First-principles data

[GAM] Hf3TiIn (space group Cmcm), (001) surface plane, film thickness 4.4 Å (remark: doubtful: it includes the strain energy of another functional's geometry): surface energy = 1.89 J/m²
[MS-PBEl] tetragonal CePdAl3, (100) surface plane, film thickness 6.4 Å (remark: doubtful: it includes the strain energy of another functional's geometry): surface energy = 1.45 J/m²
[HSE06] SrGa6 (space group P4/nbm), (101) surface, 4.8 Å film (remark: doubtful: it includes the strain energy of another functional's geometry): surface energy = 0.64 J/m²
[r2SCAN] La2AgIn3 (space group P3m1), (11-20) surface plane, film thickness 4.9 Å: surface energy = 1.01 J/m²
[PET-OMat-S (machine-learned potential)] CaAuBiSe3 (space group P21/m), (100) surface plane, film thickness 15.1 Å: surface energy = 0.35 J/m²
[HSE06] iron disilicide (FeSi2) (space group P4/mmm), (110) surface plane, film thickness 9.5 Å (remark: doubtful: it includes the strain energy of another functional's geometry): surface energy = 2.11 J/m²
[r2SCAN] V3CrAl2C2 (space group P3m1), (11-20) surface plane, film thickness 5.7 Å (remark: doubtful: it includes the strain energy of another functional's geometry): surface energy = 2.80 J/m²
[r2SCAN] Sr2CaBN3 (space group P4/mmm), (110) surface plane, film thickness 7.8 Å: surface energy = 0.57 J/m²
[HSE06] nickel metavanadate (NiV2O6) (space group C2/c), (001) surface plane, film thickness 8.0 Å: surface energy = 0.74 J/m²
[MACE-MPA-0 (machine-learned potential)] Sc2SbBi (space group Pbcm), (100) surface, 8.3 Å film: surface energy = 0.76 J/m²
[HSE06] MgY2GeO6 (space group R-3), (11-20) surface plane, film thickness 8.1 Å: surface energy = 1.13 J/m²
[r2SCAN+rVV10] RbNbCl6 (space group R-3m), (11-20) surface, 14.4 Å film: surface energy = 0.12 J/m²
[PBEsol] RbMgMnCl6 (space group C2), (100) surface plane, film thickness 6.5 Å: surface energy = 0.13 J/m²
[HSE06] SrZnGa (space group P63/mmc), (11-20) surface plane, film thickness 9.1 Å (remark: doubtful: it includes the strain energy of another functional's geometry): surface energy = 0.87 J/m²
[r2SCAN] Ga3NPSb (space group Imm2), (100) surface, 3.7 Å film: surface energy = 0.44 J/m²
[HSEsol] Cs2BiF6 (space group Fm-3m), (111) surface plane, film thickness 10.7 Å (remark: doubtful: it includes the strain energy of another functional's geometry): surface energy = 0.05 J/m²